Task: estimate the r2SCAN, from the Fermi surface result for Si3 Y4 Zn1 in Pmm2.
Answer: average Drude plasma frequency 2.62 eV

Q: What does r2SCAN, from the Fermi surface give for Al2 Cu3 Pd4 in P-3m1?
A: The average Drude plasma frequency is 5.98 eV.

Q: What does r2SCAN, from the Fermi surface give for Ca2 Ge2 In1 in P4/mbm?
A: The average Drude plasma frequency is 3.76 eV.

Q: What does r2SCAN, from the Fermi surface give for Ru1 Sc5 in C2/m?
A: The average Drude plasma frequency is 1.91 eV.